Calculated properties

At the r2SCAN level, a phosphorus interstitial in MgZn₃Se₄ in P-43m (alloy with ordered site occupancies) (remark: the guest may have taken a host atom's site) shows a net atomic charge of P from Bader analysis, defect charge state +3 of 0.40 e.